According to r2SCAN+rVV10, MgGa2SiP4 [I-42m, tetragonal] has a density ρ of 3.21 g/cm³, an energy relative to competing phases of 18 meV/atom and a cohesive energy of 3.86 eV/atom. At the TASK level, ordered Mg0.2Zn0.8O [P3m1, trigonal] shows a calculated difference between the minimum direct gap and the fundamental gap with the TASK functional of 0.00 eV. According to DFT-r2SCAN, the ZnAlON (110) surface [I212121, orthorhombic] (remark: may be polar) has a surface energy per unit area of 2.12 J m⁻². At the r2SCAN, from the Fermi surface level, Mg3Cd5SbN [P4mm, tetragonal] shows a mean free-carrier plasma frequency ω_pl of 4.31 eV. According to DFT-r2SCAN, KNaGdScS4 [P21/m, monoclinic] has a formation energy per atom of -2.06 eV/atom. At the strained cells' levels (r2SCAN, without spin-orbit coupling) level, La3BiO7 [Cmcm, orthorhombic] (temperature: 900, bands: hse06, carriers: electrons, doping: 19) shows a CBM deformation potential E_def of 3.7 eV. At the r2SCAN+rVV10 level, TiSn2O4 [Pbam, orthorhombic] shows a G of 23.3 GPa and an E-modulus of 62.8 GPa. According to r2SCAN+rVV10, InGe2As [Pmn21, orthorhombic] has a G of 38 GPa and an E-modulus of 96 GPa.